DFT results

HSE06 run on HfO2 [Pca21], Ti on Hf's site next to interstitial H, charge +2, spin 1/2, about C1 symmetry, nucleus: O with 3 Hf at 2.06 to 2.17 Å, 2.77 Å from the atom with the most spin (remark: the electron may be partly the host's own) finished: isotropic ¹⁷O hyperfine coupling a = -3.91 MHz, axial ¹⁷O hyperfine coupling b (A∥ = a + 2b) = -4.23 MHz, quadrupole coupling eQVzz/h of ¹⁷O = 1.12 MHz, field-gradient asymmetry η = 0.70, net spin on the atom (in its Voronoi cell) = 0.023 electrons, net s spin on the atom (in its PAW sphere) = 0.001 electrons